DFT results

| Compound | System | Functional | Remark | Energy of the saddle point relative to the starting site, without zero-point energy [eV] |
|---|---|---|---|---|
| Cl diffusing outward at the Ni-terminated δ-phase Ni2Si(100) surface | axes b < a < c, 1.9 Cl atoms/nm², from its most stable site 2.15 to 4.3 Å deep to that on the surface | BEEF-vdW on rescaled rev-vdW-DF2 geometries | not checked against measurements; a whole plane shifted sideways, so it may depend on the slab's size; metastable, as a structure with a displaced host atom lies over 1 eV lower; the saddle leads to a state with a displaced host atom; not the effective barrier, as the route passes a lower minimum that would trap the atom | 0.00 |
| F out-diffusion at the Co/Si-terminated CoSi2(110) surface | least strongly bound atom of the F adlayer (9.9 nm⁻², 8 per cell), from its lowest-energy site within 2.15 Å below the surface to its lowest-energy adsorption site, other adatoms remaining on the surface | BEEF-vdW on rescaled rev-vdW-DF2 geometries | not checked against measurements; the shallow and deep sites lie at nearly one depth; the layer reconstructs the surface, and other reconstructions may be lower; the saddle leads to a state with another adatom moved; not the effective barrier, as the route passes a lower minimum that would trap the atom | 0.16 |